Simulation summary

At the r2SCAN shifted to the HSE06 gap level, RhHgCsF6 (P312, #149) shows a refractive index at long wavelengths of 1.58, an electronic permittivity of 2.50, a refractive index at 589 nm of 1.61, a birefringence at long wavelengths of 0.090, a birefringence at 589 nm of 0.115 and a Abbe number of 22.
According to r2SCAN+rVV10 shifted to the HSE06 gap, In2Ba3As4 (C2/c, #15) has a refractive index at long wavelengths of 3.09, an electronic permittivity of 9.55, a refractive index at 589 nm of 4.11, a birefringence at long wavelengths of 0.213, a birefringence at 589 nm of 0.484 and an onset of direct absorption at 1 per μm of 1.57 eV.